| compound | space group | experimental value | method | result |
|---|---|---|---|---|
| MgS | #160 | MgS (Fm-3m): density = 2.66 g/cm³ (calculated from X-ray cell) | r²SCAN | density 2.073 g/cm³; mean distance to the nearest neighbour 2.447 Å; lattice constant a 4.012 Å; lattice constant c 29.15 Å; mean distance from the S site to its 4 nearest neighbours 2.448 Å |
| Sc6OsRu3Au2 | I4mm | - | r²SCAN | density 9.294 g/cm³; mean distance to the nearest neighbour 2.773 Å; lattice constant a 4.624 Å; lattice constant c 19.34 Å; mean distance from Ru to its 8 nearest neighbours 2.775 Å; mean distance from Os to its 8 nearest neighbours 2.774 Å |
| V2Se2BrCl | Pm | - | rVV10 | density 4.571 g/cm³; mean distance to the nearest neighbour 2.494 Å; mean distance from Br to its 3 nearest neighbours 2.686 Å; mean distance from Cl to its 3 nearest neighbours 2.569 Å |
| In4NP3 | #38 | - | r²SCAN | density 5.118 g/cm³; mean distance to the nearest neighbour 2.370 Å; lattice constant a 4.011 Å; lattice constant b 8.062 Å; lattice constant c 11.36 Å; mean distance from the In site to its first shell of neighbours 2.425 Å |
| Ti3NbAl4 | #12 | - | r²SCAN | density 4.419 g/cm³; mean distance to the nearest neighbour 2.799 Å; lattice constant a 9.918 Å; lattice constant b 5.627 Å; lattice constant c 4.963 Å; β of the conventional cell 110.9 ° |
| BaPt3Ga4 | #123 | - | GGA-PBEsol | density 10.69 g/cm³; mean distance to the nearest neighbour 2.648 Å; lattice constant a 4.331 Å; lattice constant c 8.289 Å; mean distance from the Ba site to its 16 nearest neighbours 3.433 Å |
| MgZrIrCu | #216 | - | r²SCAN | density 9.469 g/cm³; mean distance to the nearest neighbour 2.765 Å; lattice constant a 6.386 Å; mean distance from the Cu site to its 8 nearest neighbours 2.765 Å |
| In2Ga5P7 | #119 | - | r²SCAN | density 4.338 g/cm³; mean distance to the nearest neighbour 2.397 Å; lattice constant a 3.938 Å; lattice constant c 39.25 Å; mean distance from the P site to its 4 nearest neighbours 2.419 Å |